TASK predicts that Fe3AlSiGe (#99) has a density of states N(E) averaged over approximately EF ± 0.4 eV of 0.575 states/eV per atom.